## SnGeSe2 in P21/m, sheet, 2 layers
rev-vdW-DF2 results
cleaving energy: 0.45 J m-2

## 2H-LiNbS2 in P63/mmc, neutral Nb vacancy, 32-atom cell
DFT-PBEsol results
calculated highest occupied to lowest unoccupied eigenvalue gap: 0.000 eV

## C2NbZr in No. 166
DFT-PBE results
near-Fermi-level density of states (DOS, window half-width ≈ 0.2 eV): 0.312 states/eV per atom
average electron speed at the Fermi level: 6.402 10⁵ m/s

## BAlAsBi in R3m, (11-20) surface, 7.9 Å film
DFT (LDA) results
electron affinity (EA): 4.34 eV

## Se4SnTi in No. 12, 2D sheet, 1 layer thick
PBE+D3(BJ) results
electron work function: 5.72 eV

## Mg2Zn3Te5 in R3m, (010) surface, 6.6 Å film
DFT-PBEsol results
γ_surf: 0.33 J m-2

## Al3Ni2 in No. 166, (10-11) facet, 9.5 Å thick
DFT-PBEsol results
electron work function: 4.36 eV

## FeLa2RuSi2 in No. 115
WC results
near-Fermi-level density of states (DOS, window half-width ≈ 0.4 eV): 0.791 states/eV per atom

## ordered CuS0.5Te0.5 in No. 99, 2D sheet, 2 layers thick
PBE+D3(BJ) results
cleaving energy: 0.89 J m-2

## B33 HfNi in Cmcm, (001) surface, 6.0 Å film
DFT-PBEsol results
mean nearest-neighbor separation: 2.537 Å
film thickness measured between the outermost atomic centers: 3.845 Å
smallest interatomic separation: 2.527 Å

## Co4IrNi2PtSi8 in No. 8
DFT-PBE results
remark: doubtful: it includes the strain energy of another functional's geometry
enthalpy of formation: -0.55 eV per atom

## AgNi2Sn in No. 225
PET-OMAD-S (machine-learned potential) results
volume per atom: 14.0 Å³ per atom

## PtSeSn in No. 198
DFT-PBE results
calculated width of the largest electronic gap close to EF: 0.410 eV
calculated highest occupied to lowest unoccupied eigenvalue gap: 0.410 eV

## α-NaO3V
DFT-PBE results
enthalpy of formation: -2.32 eV per atom
observed: formation enthalpy = -274.04 kcal/mol (298 K)

## Pd2Si in P-62m, (10-10) surface, 5.6 Å film
DFT-r2SCAN results
electron work function: 4.71 eV
observed: Pd2Si (P-62m): work function = 5.1 eV (approximate mid-value of reported values)

## BCoHf in No. 189
DFT (LDA) results
enthalpy of formation: -0.80 eV per atom